{"compound": "diamond (C)", "system": "N–O complex (NC–OC), defect charge 0, Cs point symmetry", "method": "r2SCAN", "mean separation of the defect's oxygen atom from 2 neighbouring carbon atoms [Å]": 1.402, "mean separation of the defect's nitrogen atom from 3 neighbouring carbon atoms [Å]": 1.449, "total spin magnetic moment [Bohr magnetons]": 1}